Simulation summary

SevenNet-0 (machine-learned potential) run on CuPtHf4 (P4/mmm, #123) finished: lowest zone-center optical phonon frequency (negative if imaginary) = 49.82 1/cm
r2SCAN run on Au3YB2 (P6/mmm, #191) finished: near-Fermi-level density of states (DOS, window half-width ≈ 0.2 eV) = 0.517 states/eV per atom, ħω_p (directional average) = 5.821 eV, ab-plane unscreened plasma frequency = 5.169 eV, Drude plasma energy ħω_p along the c axis = 6.944 eV, ρ_0λ averaged over transport directions = 9.543 10⁻¹⁶ Ω m², ab-plane ρ × λ = 11.69 10⁻¹⁶ Ω m²
r2SCAN run on AgGa3As2Te2 (P-4m2), on the lattice of AgAl3As2Te2 finished: lowest zone-center optical phonon frequency (negative if imaginary) = 29.30 1/cm
PET-OMAD-S (machine-learned potential) run on ordered InP0.6Sb0.4 (R3m, #160) finished: lowest zone-center optical phonon frequency (negative if imaginary) = 27.90 1/cm, average lattice thermal conductivity at 300 K = 7.692 W m⁻¹ K⁻¹, 300 K lattice thermal conductivity (LTC) transverse to the c axis = 8.741 W m⁻¹ K⁻¹, lattice contribution to the c-axis thermal conductivity at 300 K = 5.594 W m⁻¹ K⁻¹, directionally averaged lattice thermal conductivity at 300 K without isotope scattering = 7.715 W m⁻¹ K⁻¹
r2SCAN run on SnSi5 (I-4m2, #119), uniaxial [110] strain of +3.6%, laterally clamped finished: mean nearest-neighbour (NN) spacing = 2.438 Å, shortest bond length from Sn to its first coordination sphere = 2.576 Å, maximum first-shell bond length around tin = 2.576 Å
r2SCAN run on LaPtGe3 (I4mm) finished: lowest zone-center optical phonon frequency (negative if imaginary) = 77.40 1/cm
HSE06+D3(BJ) run on Bi2SrO4 (C2/m, #12), -2% uniaxial strain parallel to [001] finished: computed direct band gap = 3.809 eV, energy difference ΔE with respect to the unstrained lattice = 0.780 meV atom⁻¹, uniaxial normal stress (compression negative) = -0.776 GPa
MACE-MPA-0 (machine-learned potential) run on AgW4 (I4/mmm, #139) finished: E_f = 0.44 eV/atom
PET-OMat-S (machine-learned potential) run on Cu4SnP10 (R3m) finished: mean atomic volume = 18.4 A^3/atom
PET-MAD-S 1.6 (machine-learned potential) run on ordered Ba0.5Ca0.5AgP (P-3m1, #164) finished: maximum phonon frequency at Γ (simulation cell) = 274.8 1/cm
CHGNet 0.3.0 (machine-learned potential) run on Fe3V (Pm-3m, #221), uniaxial [111] strain of +1%, laterally clamped finished: lowest zone-center optical phonon frequency (negative if imaginary) = 144.8 1/cm
r2SCAN run on ScZrRuCo (P4mm), -2.4% biaxial strain in the (100) plane (remark: without LO-TO splitting) finished: maximum zone-center phonon frequency (no LO-TO splitting) = 328 1/cm
LDA+U run on MnMgTeO6 (P312, #149) (remark: not the ground state) finished: mean atomic volume = 10.5 A^3/atom
HSE06 run on In2AlRbI6 (R3, #146) finished: computed direct band gap = 2.654 eV
LDA run on Fe3Rh2 (I4/mmm, #139) finished: near-Fermi-level density of states (DOS, window half-width ≈ 0.2 eV) = 1.197 states/eV per atom, spin polarization near the Fermi level = -41.94 %, maximum local spin moment = 3.000 Bohr magnetons
PET-MAD-S 1.6 (machine-learned potential) run on Cu8SF6 (R-3, #148) finished: E_f = -0.98 eV/atom
PBEsol run on Ag2Rh3Sb (P-3m1, #164), +1.2% (0001) biaxial strain finished: lowest zone-center optical phonon frequency (negative if imaginary) = 77.75 1/cm
HSE06+D3(BJ) run on Y2SiBr2 (R-3m, #166) finished: computed direct band gap = 0.883 eV
r2SCAN run on CsKRb2Te2 (P-3m1) finished: hole effective mass (harmonic mean over directions) = 0.585 m₀, modulus of rigidity (Hill average) = 5.65 GPa, Hill-averaged Young's modulus = 14.89 GPa, single-crystal elastic constant C11 = 27.76 GPa, single-crystal elastic constant C12 = 19.43 GPa
r2SCAN+D3(BJ) run on ordered TiTa0.5Nb0.5Ru2 (P4/mmm, #123) finished: mean atomic volume = 14.9 A^3/atom
optB88-vdW run on CsKZrF6 (P312) finished: mean atomic volume = 22.9 A^3/atom
SevenNet-0 (machine-learned potential) run on ordered Zr0.75Ti0.25N (Pmm2, #25) finished: mean atomic volume = 11.7 A^3/atom
RPA@r2SCAN run on T-yttrium niobate finished: E_f = -3.39 eV/atom
TM run on Ti2VSiC4 (P3m1, #156) (remark: doubtful: the cell isn't fully relaxed) finished: near-Fermi-level density of states (DOS, window half-width ≈ 0.2 eV) = 0.404 states/eV per atom
PBEsol run on ZrSc3Sb2 (P-4m2, #115) finished: B_0 = 86 GPa
r2SCAN+rVV10 run on HgPt2Fe (P4/mmm, #123) finished: total magnetic moment per atom = 0.99 μ_B/atom
PBEsol run on Ru2Ti (P-6m2, #187) (remark: without LO-TO splitting) finished: maximum zone-center phonon frequency (no LO-TO splitting) = 275 1/cm
HSE06 run on ordered Mg0.5Zn0.5Se (P-4m2, #115), (4+4) SL finished: computed bandgap = 2.80 eV
HSE12s run on Pt4Sc2YLaMg2 (C222, #21) finished: mean atomic volume = 21.4 A^3/atom
HISS run on CdCN2 (R-3m), +0.75% uniaxial strain along [11-20] finished: computed direct band gap = 4.310 eV
PET-OMat-S+D3(BJ) (machine-learned potential) run on Li2BaSe2 (P-3m1) finished: mean atomic volume = 24.6 A^3/atom
PBEsol run on ordered Hg0.4Zn0.6S0.4Te0.6 (Imm2, #44), -2% uniaxial strain parallel to [100] finished: computed bandgap = 0.00 eV